Calculated properties

Crystal; Symmetry; experiment; Theory; Remark; Result
Li4ZnNpO6; C2; -; DFT-r2SCAN; -; electron band mass 8.70 m_0
triclinic LiNa₂Ni₃O₆; P-1; -; r2SCAN+U; -; ΔEf -1.4 eV atom⁻¹
tetragonal BrCl₅HfRb₂; I4mm; -; DFT-HSE06; -; theoretical energy gap 4.9 eV
trigonal CeFr₃O₈P₂; P-3m1; -; r2SCAN+U; -; "mean Fr Bader volume 36.8 Å3; mean Ce Bader volume 18.4 Å3; mean P Bader volume 2.8 Å3; mean O Bader volume 17.1 Å3"
Ta3Mo2Rh; Cmmm; -; DFT-r2SCAN; -; "interband contribution to ε2 at 3 eV 17; interband contribution to ε2 at 5 eV 16"
orthorhombic TlHCO₂; Pnna; -; r2SCAN shifted to the HSE06 gap; -; "long-wavelength limit of the optical refractive index n∞ 1.84; high-frequency relative permittivity 3.39; refractive index at 589 nm 1.89; long-wavelength birefringence 0.072; refractive-index anisotropy at 589 nm 0.078; Abbe number 24"
monoclinic Ag₂AsBa₈; Cm; -; DFT-r2SCAN; -; volume 49 Å³/atom
monoclinic Pt₃Rh₃W₂; Pm; -; DFT-r2SCAN; -; second-order elastic constant C46 1.3 GPa
orthorhombic F₇K₂Ta; Pnma; F7K2Ta (P21/c): refractive index 1.414 (single crystal, at 589 nm, least principal value); r2SCAN shifted to the HSE06 gap; -; "long-wavelength limit of the optical refractive index n∞ 1.46; high-frequency relative permittivity 2.12; refractive index at 589 nm 1.47; long-wavelength birefringence 0.018; refractive-index anisotropy at 589 nm 0.019; Abbe number 82"
orthorhombic Au₄CrPd₃; Immm; -; DFT-r2SCAN; -; ρλ along the worst axis 18.4 ×10⁻¹⁶ Ω m²
NiPdTe2; P-1; -; DFT-r2SCAN; -; "interband contribution to ε2 at 3 eV 6.2; interband contribution to ε2 at 5 eV 7.3"
monoclinic BaCs₂Pb₂S₄; C2/m; -; r2SCAN+rVV10 shifted to the HSE06 gap; -; "index of refraction at 589 nm for light polarized 43° from the c-axis 2.48; refractive index for 589 nm light polarised at an angle of 15° to the a-axis 2.64; index of refraction for b-polarized light (589 nm) 2.74"
monoclinic K₃MnSe₆U₂; C2/m; -; r2SCAN+rVV10; -; "mean K Bader volume 21.3 Å3; mean Mn Bader volume 13.7 Å3; mean U Bader volume 21.7 Å3; mean Se Bader volume 36.8 Å3"
cubic Ba₂InO₆Pt; Fm-3m; -; DFT-r2SCAN; -; "real permittivity ε′ at 633 nm 4.4; imaginary part of the dielectric constant at a wavelength of 633 nm 2.3"
rhombohedral CaCl₆Np; R-3; -; r2SCAN+rVV10; -; "magnitude of the Np spin magnetic moment with spin-orbit coupling 2.72 μ_B; net μ_spin (SOC) 2.87 μB per formula unit"
HgAs2; C2/m; -; r2SCAN+rVV10; elastically unstable; "second-order elastic constant C11 100 GPa; second-order elastic constant C12 17.5 GPa; second-order elastic constant C13 18.4 GPa; second-order elastic constant C22 97.8 GPa; second-order elastic constant C23 3.2 GPa; second-order elastic constant C33 41.1 GPa"